With r2SCAN+SOC, we obtain for the (0 1 0) face of NbV2W3Mo6 (Cmmm) (9.4 Å slab) (remark: doubtful: it includes the strain energy of another functional's geometry) a surface energy of 3.72 J/m2.